Formula & Symmetry & Case & Method & Remark & Result \\
\hline
In substituting for one Al atom at a depth of 5.3 Å in Al-terminated Al$_{3}$Ta(110) & - & - & RPBE on rescaled rev-vdW-DF2 geometries & the same calculation in rev-vdW-DF2 missed its lab check on pure metals & substitutional incorporation energy (In source: gaseous InH$_{3}$ minus 3/2 H$_{2}$, Al sink: crystalline Al) -0.52 eV \\
alpha-quartz silica & - & Mg–C complex (Mg$_{\mathrm{Si}}$–C$_{\mathrm{O}}$), charge 0, spin 1, about C1 symmetry, nucleus: Si with 4 O at 1.59 to 1.69 Å, 2.75 Å from the atom with the most spin & PBEsol on HSE06 geometries & the ground state is unsure; the isotropic part lacks core polarization & ²⁹Si isotropic hf coupling (A$_{xx}$ + A$_{yy}$ + A$_{zz}$)/3 -28.1 MHz; ²⁹Si anisotropic hyperfine parameter b (with A∥ = a + 2b) -1.95 MHz \\
reaction TiBr4(g) + SiCl4(g) + 4 H2(g) → TiSi(s) + 4 HBr(g) + 4 HCl(g) & - & - & r2SCAN+rVV10//rev-vdW-DF2 & this method missed its lab check, putting depositions too far uphill & electronic energy of reaction 6.66 eV; free energy of reaction, ΔG$_{r}$, at 200 °C and a partial pressure of 1 bar for each gas 5.13 eV; free energy of reaction, ΔG$_{r}$, at 300 °C and a partial pressure of 1 bar for each gas 4.82 eV; free energy of reaction, ΔG$_{r}$, at 400 °C and a partial pressure of 1 bar for each gas 4.52 eV \\
shorted metal/AlN/metal structure ((0001)-oriented wurtzite film, Zr(0001) electrodes) & - & 8 cation planes thick, hcp Zr strained to fit the film, single domain & r2SCAN+rVV10 & not checked against measurements & minor principal strain imposed on the electrode to fit the film (positive in tension) -4.2 %; first principal strain ε$_{1}$ of the electrode lattice-matched to the film (tension positive) -4.2 % \\
amorphous In-Ga-Zn-O (In:Ga:Zn = 1:3:2) & - & Zn atom (with a share of the trapped electrons; neighbours O at 1.98, 1.99 and 2.02 Å; nearest metal Ga at 2.36 Å; 4.23 Å from the defect) at an O vacancy holding one H (charge -1; as H on metal; the missing O was bonded to 2 In, 1 Ga and 1 Zn; nearest metals Ga at 1.8 Å, In at 1.9 Å, Zn at 2.6 Å, In at 3.0 Å and Ga at 3.6 Å) & HSE06 ΔSCF on r2SCAN geometries & not checked against measurements; a learned potential made the glass; it may ionize in a larger cell; metals trap two of the electrons, and in HSE06 such forms are almost never as stable as charge +1; without the cell's charged background, about 0.2 eV higher per unit of positive charge & XPS chemical shift ΔE$_{b}$ of the Zn 2p level relative to its mean in the defect-free film -0.98 eV \\
gaseous MoMe(CO)3 & - & name: tricarbonyl(methyl)molybdenum & ωB97X-D3(BJ) & - & minimum Mo–C distance between central atom and ligand 1.963 Å; longest Mo–C distance from the central atom to a ligand 2.129 Å; smallest C–Mo–C bond angle 91 degrees; maximum bond angle θ(C-Mo-C) 124 degrees \\
the gas-phase dissociation AsOBr → AsO + Br & - & - & B2GP-PLYP-D3(BJ)//ωB97X-D3(BJ) & not checked against measurements & ΔE$_{diss}$(0 K) 2.81 eV \\
the reaction Ru(dmbd)(CO)3* + O* → Ru(CO)3* + CH3C(CH2)C(CH3)CH2O* on Ru(10-15) & - & dmbd: 2,3-dimethylbutadiene & harmonic transition-state theory on rev-vdW-DF2 & this method missed its lab check on barriers; only an estimate, as no saddle converged & 200 °C forward rate constant per site at unit coverages, log10(k/s⁻¹) -10.8; 300 °C forward rate constant per site at unit coverages, log10(k/s⁻¹) -6.1; 400 °C forward rate constant per site at unit coverages, log10(k/s⁻¹) -2.7; 300 °C reverse rate constant per site at unit coverages, log10(k/s⁻¹) -11.6 \\
amorphous InGaZnO$_{4}$ generated with a cooling rate of 270 K/ps & - & O atom (bonded to 2 Ga and 1 Zn at 1.83 to 1.95 Å), undefected host, quenched structure no. 4 & HSE06 on r2SCAN geometries & such values missed their lab check; a learned potential made the glass & oxygen-17 quadrupolar coupling C_Q 5.88 MHz \\
single Re atom on defective monolayer h-BN (free-standing, 4-atom vacancy: one B and its three first neighbours) & - & adsorbed state, 68-atom supercell of the sheet & r2SCAN+rVV10 & - & HOMO energy referenced to vacuum at the atom-bearing face -4.59 eV; ε$_{LUMO}$ relative to E$_{vac}$ on the atom's side -3.00 eV \\
amorphous In-Ga-Zn-O (In:Ga:Zn = 10:1:1) & - & O atom (bonded to 2 In and 1 Ga at 1.84 to 2.08 Å), undefected host, quenched structure no. 4 & HSE06 on r2SCAN geometries & such values missed their lab check; a learned potential made the glass & oxygen-17 quadrupolar coupling C_Q 6.15 MHz \\
bare (0001) face of cobalt & - & tricarbonyl(trimethylenemethane)ruthenium adsorbed on a full inhibitor layer of aniline (bound by aniline → C6H6N* + ½ H2; 2.0 per nm²), surface cell area 1.47 nm² & transition-state theory on r2SCAN+rVV10 & not checked against measurements; it binds more strongly between the inhibitors; rates may be too high at low temperature; the inhibitors move aside, over an unknown barrier; with estimated vibrations & activation energy for molecular desorption from the Arrhenius equation at 250 °C 0.57 eV; base-10 logarithm of the Arrhenius A factor for non-dissociative desorption in s⁻¹ at 250 °C 17.6; decadic logarithm of the molecular desorption rate constant in s⁻¹ at 150 °C 10.7; decadic logarithm of the molecular desorption rate constant in s⁻¹ at 250 °C 12.1; decadic logarithm of the molecular desorption rate constant in s⁻¹ at 350 °C 12.9 \\
AlN(0001) with 3/4 ML NH$_{2}$ and 1/4 ML NH$_{3}$ on the top-layer Al atoms & - & reaction Mo(C6H6)2 → Mo(C6H6)* + C6H6, A = 1.00 nm², P = 10 Pa & transition-state theory on optB88-vdW//r2SCAN+rVV10 & r2SCAN+rVV10 missed its lab check on sticking probabilities; a lower path may exist; a structure isn't fully relaxed; an upper limit; from a constrained structure, not a true saddle; the polar slab has an unscreened field; with estimated vibrations & common logarithm of the net per-site reaction rate in s⁻¹ at 150 °C, competition from other reactions ignored -14.5; common logarithm of the net per-site reaction rate in s⁻¹ at 250 °C, competition from other reactions ignored -11.8; common logarithm of the net per-site reaction rate in s⁻¹ at 350 °C, competition from other reactions ignored -9.9; common logarithm of the net per-site reaction rate in s⁻¹ at 450 °C, competition from other reactions ignored -8.5 \\
Hf_Si in Mo$_{3}$Si(110) (Si-terminated, top-plane site) & - & - & BEEF-vdW on rescaled rev-vdW-DF2 geometries & the same calculation in rev-vdW-DF2 missed its lab check on pure metals & E$_{f}$(Hf_Si) with respect to solid Hf and Si 1.52 eV; E$_{seg}$ (vs. equivalent site 3.2 Å deep, negative when this site is preferred) -0.33 eV \\
the first transition state in the aqueous cleavage of the Si-O bond of Si(OH)2F-OSiH3 (a cluster model of SiO2) by HF with H3O⁺ & - & 3 further explicit waters, etchant at 1 mol/L, its parts already together, associative path; at this point: Si-F forms and H transfer & ωB97M-V/SMD//B3LYP-D4 & - & Wiberg bond order between the central Si and the leaving O 0.73; IAO atomic charge at the Si centre 1.98 e; q$_{IAO}$(leaving O) -1.02 e; Wiberg bond index of the forming Si–F bond 0.18 \\
bare (001) face of TiSi$_{2}$ in the C54 structure (Strukturbericht notation) & - & reaction Hf(NMe2)4 → Hf(NMe2)3* + NMe2* (Hf(NMe2)4 = tetrakis(dimethylamido)hafnium) at a full inhibitor layer of acetylacetone (enol) (bound by Hacac → C5H7O2* + H*; 2.6 per nm²), A = 1.57 nm², P = 10 Pa & transition-state theory on rev-vdW-DF2//r2SCAN+rVV10 & not checked against measurements; no saddle was found; the product can fall back, so it assumes a further step that takes 1 s; the products lie above the transition state; the slab has a lower form; with estimated vibrations & common logarithm of the net per-site reaction rate in s⁻¹ at 150 °C, competition from other reactions ignored -48.4; common logarithm of the net per-site reaction rate in s⁻¹ at 250 °C, competition from other reactions ignored -42.8; common logarithm of the net per-site reaction rate in s⁻¹ at 350 °C, competition from other reactions ignored -38.9 \\
Ir & Fm-3m & free-standing 2.31 nm thick (100) film, 12 atomic layers & RPBE on rescaled r2SCAN geometries & - & Fermi-level DOS per atom 1.06 states/(eV atom) \\
isolated slab with 8 metal-atom layers built from bulk P21/c HfO$_{2}$ in the ($\bar{1}$01) orientation & - & H$_{2}$O coverage of 1 per 35 Å² on each side & PBEsol on r2SCAN+rVV10 geometries & the same calculation in r2SCAN+rVV10 missed its lab check & specific surface energy (mean of both faces, relative to the crystal and free H2O at 0 K) 0.68 J m⁻²; mean H$_{2}$O uptake energy per molecule, relative to the adsorbate-free film (negative if downhill) -1.760 eV \\
amorphous Ga-Zn oxide (Ga:Zn = 1:1) & - & O atom (of a hydroxyl; neighbours Ga at 1.90 Å (which has 3 O), Zn at 1.96 Å (4 O); H at 1.008 Å; 1.01 Å from the defect) at interstitial H (charge -1; as a hydroxyl; nearest metals Ga at 2.2 Å, Ga at 2.4 Å, Zn at 2.4 Å, Zn at 2.6 Å and Zn at 2.7 Å) & LAK on r2SCAN geometries & such values missed their lab check; a learned potential made the glass; metals trap two of the electrons, and in HSE06 such forms are almost never as stable as charge +1; includes a lasting rearrangement of the glass & oxygen-17 quadrupolar coupling C_Q 4.43 MHz; electric-field-gradient (EFG) asymmetry η 0.51 \\
gas-phase abstraction Ru(dmpd)2 + H → Ru(CH3C(CH2)CHC(CH2)CH2)(dmpd) + H2 & - & dmpd: 2,4-dimethylpentadienyl & ωB97X-D3(BJ) & - & entropy of reaction at 298 K and 1 bar 33.7 J/(mol K); zero-point energy correction to the reaction enthalpy -9.9 kJ/mol \\
θ-Al2O3 & C2/m & Mg migration by the interstitial mechanism, path: the lowest for long-range travel along one line, charge +2 & GGA-PBEsol & a rival form or path lies close; not checked against measurements & ΔP$_{min}$, lowest principal value of the transition-state elastic dipole tensor less the orientational average of the ground-state one (P > 0 for expansion) -2.6 eV; second-largest eigenvalue of the migration dipole tensor P$_{sad}$ − ⟨P$_{gs}$⟩, ground state averaged over its orientations, positive sign for dilation 2.8 eV; largest eigenvalue of ΔP$_{ij}$ = P$_{ij}$(saddle) − ⟨P$_{ij}$(ground state)⟩ averaged over orientations (positive for lattice expansion) 5.5 eV \\
substitutional Si at the Al site in an amorphous Al$_{2}$O$_{3}$ stack between Mo(110) electrodes with 6.2 extra O/nm² & - & z = 2.9 Å from the electrode's outer plane, interface 1, 5 O coordination, 8.9×10¹³ cm⁻² & GGA-PBEsol & one site in one model; includes another atom's leaving its site & Bader electrons gained by the electrode from the defect 0.36; charge state of the Si atom by Bader charge partitioning 3.23 e \\
interstitial molecular O$_{2}$ in amorphous In-Ga-Zn-O with In:Ga:Zn of 1:2:1 & - & average over sites adjacent to voids & HISS & a learned potential made the glass; not checked against measurements, and a related check on crystals missed & charge-state transition level (0/2-) under the CBM 1.10 eV; charge-state transition level (0/-) under the CBM 1.25 eV; charge-state transition level (-/2-) under the CBM 0.95 eV \\
WO3 & P21/c & interstitial Cu, in the growth that favours it most, with chemical potentials relative to the elements of 0 eV for Cu & r2SCAN with HSE06 band edges & a lower state may be missing; not checked against measurements & ΔE$_{f}$(q = +3) with the Fermi energy at the VBM -5.64 eV; ΔE$_{f}$(q = +2) with the Fermi energy at the VBM -4.01 eV; ΔE$_{f}$(q = +1) with the Fermi energy at the VBM -2.05 eV \\
amorphous Ga2O3 & - & O atom (bonded to 4 Ga; 2.52 Å from the defect) at interstitial H (charge -1; as a hydroxyl; nearest metals Ga at 2.4 Å, Ga at 2.6 Å, Ga at 2.7 Å, Ga at 2.8 Å and Ga at 2.9 Å) & HSE06 on r2SCAN geometries & such values missed their lab check; a learned potential made the glass; metals trap two of the electrons, and in HSE06 such forms are almost never as stable as charge +1; includes a lasting rearrangement of the glass & oxygen-17 quadrupolar coupling C_Q -2.38 MHz \\
α-PbO$_{2}$-type TiO$_{2}$ co-doped with 1 Ca on Ti sites and 2 F on O sites in 16 formula units & - & most stable arrangement identified, cell fully relaxed at 0 GPa & DFT-LDA & the same calculation in r2SCAN+rVV10 missed its lab check; the rutile cell can't hold a distortion that may lower it; these methods wrongly put other TiO2 phases below rutile; the α-PbO2-type cell's phonons weren't tested & total energy referenced to the rutile polymorph -37.1 meV per formula unit \\
amorphous In-Ga-Zn-O (In:Ga:Zn = 2:1:1) & - & Zn atom (with a share of the trapped electrons; neighbours O at 1.92 and 1.95 Å; nearest metal Ga at 2.45 Å; 1.55 Å from the defect) at an O vacancy (charge 0; the missing O was bonded to 1 In, 1 Ga and 1 Zn; nearest metals Zn at 1.5 Å, Ga at 1.7 Å, In at 2.1 Å, Ga at 2.9 Å and Zn at 3.5 Å) & r2SCAN meta-GGA & not checked against measurements; a learned potential made the glass; with the core hole its sign may differ & initial-state Zn 1s binding energy relative to the average for zinc in the defect-free film 1.24 eV; initial-state Zn 1s core-level shift (CLS) from the same atom's binding energy in the pristine structure 1.18 eV \\
the Σ13 (320)[001] symmetric tilt grain boundary in fcc Ag & - & - & r2SCAN meta-GGA & this method missed its lab check & grain boundary energy 0.49 J m⁻²; areal excess volume 0.27 Å \\
aqueous Sc(OH)$_{2}$(H$_{2}$O)-OSc(OH)$_{2}$(H$_{2}$O) + HF$_{2}$⁻ reaction (Sc–O cleavage, Sc$_{2}$O$_{3}$ cluster model) & - & 3 additional explicit waters, etchant concentration 1 mol/L, via initial coordination of the entering group to the metal & PBE0-D3(BJ)/SMD//B3LYP-D4 & this method missed its lab check; the change with temperature is unreliable; the metal has fewer neighbors than in many solids, so may react far more easily than its film; the metal may hold too few waters; ωB97M-V's barriers on metals are below measured ones; forms with a further bridge, which can be much lower, were left out & log10 of the Eyring rate constant per bond (s⁻¹) at 80 °C and 1 M etchant 5.8 \\
IrO$_{2}$Cl⁻ formation by electron attachment to gas-phase IrO$_{2}$Cl$_{2}$ with loss of a neutral chlorine atom & - & - & PBE0-D3(BJ)//ωB97X-D3(BJ) & not checked against measurements & 0 K thermochemical limit for the reaction -1.16 eV \\
bare (111) face of copper & - & HfI4 adsorbed on a full inhibitor layer of 3-hexyne (bound by hexyne → C6H9* + ½ H2; 2.7 per nm²), less one molecule per cell,, surface cell area 1.48 nm² & r2SCAN+rVV10 & the inhibitors move aside, over an unknown barrier & closest approach of the molecule's Hf to any surface Cu atom 2.75 Å; smallest separation between an Hf atom of the molecule and an C atom of an inhibitor 2.26 Å; elevation of the precursor's Hf above the highest non-hydrogen atom of the undisturbed layer -1.1 Å; Bader charge of the adsorbate 0.10 e \\
In$_{2}$O$_{3}$ (space group Ia-3) with 6.25% of the In atoms replaced by Si (1.9×10²¹ cm⁻³) & - & neutral dopants periodically arranged on sites of symmetry -3 with 6-fold oxygen coordination, undoped lattice constants from r2SCAN, SOC omitted & HSE06 on r2SCAN geometries & this method missed its lab check; another form is close in energy, and other methods may prefer it & Moss–Burstein shift from rigid-band filling of the pure host to the same electron concentration 1.735 eV; electron optical mass (pristine host, rigid-band model, same carrier concentration) 0.440 m₀; bare plasma frequency ω$_{p}$ of the pristine host under rigid-band n-type doping to the same carrier density 2.45 eV \\